DFT results

Mg2YZn4 (I4/mmm) by PET-OMAD-S (machine-learned potential) -> bulk modulus 61 GPa